Computed values

fcc calcium metal, +3% uniaxial strain parallel to [111]
functional: DFT (r2SCAN)
e-ph resistivity at 300 K (I ∥ ab): 5.599 uOhm cm
c-axis resistivity due to electron-phonon scattering at 300 K: 6.069 uOhm cm
total EPC strength λ: 0.129
electron mean free path λ (300 K): 23.85 nm
experimental value: unstrained Ca (Fm-3m): resistivity = 3.36 μΩ cm (293 K), resistivity = 3.43 μΩ cm (293 K)

YRu₂GaSi in #107
functional: DFT (r2SCAN)
e-ph resistivity at 300 K (I ∥ ab): 31.09 uOhm cm
c-axis resistivity due to electron-phonon scattering at 300 K: 173.9 uOhm cm
total EPC strength λ: 0.203
electron mean free path λ (300 K): 8.716 nm

rock-salt ZrN in Fm-3m, +3% biaxial strain in the (111) plane
functional: DFT (r2SCAN)
e-ph resistivity at 300 K (I ∥ ab): 17.49 uOhm cm
c-axis resistivity due to electron-phonon scattering at 300 K: 16.57 uOhm cm
total EPC strength λ: 0.898
electron mean free path λ (300 K): 4.292 nm
experimental value: unstrained ZrN (Fm-3m): resistivity = 21.1 μΩ cm (298 K), resistivity = 13.5 μΩ cm (298 K, conductivity), electron–phonon coupling constant = 0.67

Sr₂AgMg in #123, using the Sr₂AgZn cell parameters
functional: DFT (r2SCAN)
e-ph resistivity at 300 K (I ∥ ab): 18.79 uOhm cm
c-axis resistivity due to electron-phonon scattering at 300 K: 21.23 uOhm cm
total EPC strength λ: 0.432
electron mean free path λ (300 K): 7.121 nm

AuAg2Zn in P4/mmm, on the lattice of AuCu2Zn
functional: DFT (r2SCAN)
e-ph resistivity at 300 K (I ∥ ab): 2.978 uOhm cm
c-axis resistivity due to electron-phonon scattering at 300 K: 3.728 uOhm cm
total EPC strength λ: 0.207
electron mean free path λ (300 K): 27.80 nm

TaPdGe in P-6m2
functional: DFT (r2SCAN)
e-ph resistivity at 300 K (I ∥ ab): 64.89 uOhm cm
c-axis resistivity due to electron-phonon scattering at 300 K: 57.78 uOhm cm
total EPC strength λ: 0.942
electron mean free path λ (300 K): 2.288 nm

elemental barium in #229, biaxially strained by -1.5% in the (001) plane
functional: DFT-PBEsol
e-ph resistivity at 300 K (I ∥ ab): 31.27 uOhm cm
c-axis resistivity due to electron-phonon scattering at 300 K: 30.79 uOhm cm
total EPC strength λ: 0.282
electron mean free path λ (300 K): 8.836 nm
experimental value: unstrained Ba (bcc, Im-3m): resistivity = 35.7 μΩ cm (293 K)

RuIr₂Si₂ in #164
functional: DFT (r2SCAN)
e-ph resistivity at 300 K (I ∥ ab): 10.02 uOhm cm
c-axis resistivity due to electron-phonon scattering at 300 K: 16.89 uOhm cm
total EPC strength λ: 0.372
electron mean free path λ (300 K): 9.089 nm

Ni₂Ga₂Sn in #164
functional: DFT (r2SCAN)
e-ph resistivity at 300 K (I ∥ ab): 10.05 uOhm cm
c-axis resistivity due to electron-phonon scattering at 300 K: 14.82 uOhm cm
total EPC strength λ: 0.247
electron mean free path λ (300 K): 13.65 nm

Hf4AlSiC2 in P-6m2
functional: DFT (r2SCAN)
e-ph resistivity at 300 K (I ∥ ab): 28.30 uOhm cm
c-axis resistivity due to electron-phonon scattering at 300 K: 42.60 uOhm cm
total EPC strength λ: 0.506
electron mean free path λ (300 K): 5.932 nm

Mg₃Y₃AgSi₂ in #189
functional: DFT (r2SCAN)
remark: doubtful
e-ph resistivity at 300 K (I ∥ ab): 144.5 uOhm cm
c-axis resistivity due to electron-phonon scattering at 300 K: 26.73 uOhm cm
total EPC strength λ: 0.180
electron mean free path λ (300 K): 10.59 nm

Si₄C₃Ge in #215, biaxially strained by -1.5% in the (001) plane
functional: DFT-PBEsol
e-ph resistivity at 300 K (I ∥ ab): 39.25 uOhm cm
c-axis resistivity due to electron-phonon scattering at 300 K: 40.75 uOhm cm
total EPC strength λ: 0.241
electron mean free path λ (300 K): 13.08 nm

TiRu₄ in #87
functional: DFT (r2SCAN)
e-ph resistivity at 300 K (I ∥ ab): 45.53 uOhm cm
c-axis resistivity due to electron-phonon scattering at 300 K: 37.34 uOhm cm
total EPC strength λ: 1.189
electron mean free path λ (300 K): 2.092 nm

Mo5Nb3 in P4/mmm, on the lattice of Ta5Nb3
functional: DFT (r2SCAN)
e-ph resistivity at 300 K (I ∥ ab): 6.216 uOhm cm
c-axis resistivity due to electron-phonon scattering at 300 K: 8.798 uOhm cm
total EPC strength λ: 0.254
electron mean free path λ (300 K): 15.76 nm

SrCuIn₂Ge in #107
functional: DFT (r2SCAN)
e-ph resistivity at 300 K (I ∥ ab): 10.34 uOhm cm
c-axis resistivity due to electron-phonon scattering at 300 K: 37.60 uOhm cm
total EPC strength λ: 0.274
electron mean free path λ (300 K): 16.85 nm

CaYS₂ in #123
functional: DFT (r2SCAN)
e-ph resistivity at 300 K (I ∥ ab): 19.51 uOhm cm
c-axis resistivity due to electron-phonon scattering at 300 K: 16.15 uOhm cm
total EPC strength λ: 0.324
electron mean free path λ (300 K): 10.24 nm

Hf₄AsN₂S in #187, using the Hf₄AuN₂S cell parameters
functional: DFT-PBEsol
e-ph resistivity at 300 K (I ∥ ab): 33.15 uOhm cm
c-axis resistivity due to electron-phonon scattering at 300 K: 38.64 uOhm cm
total EPC strength λ: 0.604
electron mean free path λ (300 K): 4.708 nm

BaAuMg₂Si in #107, using the BaAuIn₂Si cell parameters
functional: DFT-PBEsol
e-ph resistivity at 300 K (I ∥ ab): 22.08 uOhm cm
c-axis resistivity due to electron-phonon scattering at 300 K: 12.95 uOhm cm
total EPC strength λ: 0.270
electron mean free path λ (300 K): 10.57 nm

TiMoCu₂Ge₄ in #99
functional: DFT (r2SCAN)
remark: doubtful
e-ph resistivity at 300 K (I ∥ ab): 78.10 uOhm cm
c-axis resistivity due to electron-phonon scattering at 300 K: 72.48 uOhm cm
total EPC strength λ: 0.241
electron mean free path λ (300 K): 5.729 nm

Ti₂Ge in #140
functional: DFT (r2SCAN)
e-ph resistivity at 300 K (I ∥ ab): 40.44 uOhm cm
c-axis resistivity due to electron-phonon scattering at 300 K: 17.67 uOhm cm
total EPC strength λ: 0.300
electron mean free path λ (300 K): 7.157 nm

Ca₂PtAu₃ in #166
functional: DFT (r2SCAN)
e-ph resistivity at 300 K (I ∥ ab): 21.58 uOhm cm
c-axis resistivity due to electron-phonon scattering at 300 K: 30.18 uOhm cm
total EPC strength λ: 0.445
electron mean free path λ (300 K): 7.575 nm

Ta₄NbWC₃ in #156
functional: DFT (r2SCAN)
e-ph resistivity at 300 K (I ∥ ab): 18.92 uOhm cm
c-axis resistivity due to electron-phonon scattering at 300 K: 13.60 uOhm cm
total EPC strength λ: 0.239
electron mean free path λ (300 K): 12.94 nm

strontium digallide in #191
functional: DFT-PBEsol
e-ph resistivity at 300 K (I ∥ ab): 25.63 uOhm cm
c-axis resistivity due to electron-phonon scattering at 300 K: 57.93 uOhm cm
total EPC strength λ: 0.389
electron mean free path λ (300 K): 6.781 nm

Sc₂Ag₃ in #139
functional: DFT-PBEsol
remark: doubtful
e-ph resistivity at 300 K (I ∥ ab): 23.95 uOhm cm